Computed values

stannite-type Cu2ZnGeTe4, uniaxial [001] strain of +3% by PET-OMat-S (machine-learned potential) (remark: without LO-TO splitting) → highest-frequency Γ mode without LO–TO splitting 211 cm^-1
ordered Zn0.5Cd0.25Hg0.25Te in P-42m, #111 by DFT-PBE → reciprocal of the direction-averaged inverse hole effective mass 0.085 m_e
4H-cadmium(II) iodide by PBE+D3(BJ) → relative energy E_rel (reference: R3m structure) -1.31 meV per atom
Ta2Nb4C3 in P-3m1 by DFT-PBE → volume 14 Å^3/atom